[HISS] yttrium aluminum silicide (Y2Al3Si2) [C2/m, No. 12], -3.6% biaxial strain in the (100) plane: near-Fermi-level density of states (DOS, window half-width ≈ 0.2 eV) = 0.237 states/eV per atom
[DFT-HSE06] WRu5Si4 [P4/mmm]: lowest Γ-point phonon frequency excluding acoustic modes (imaginary reported as negative) = 39.21 cm⁻¹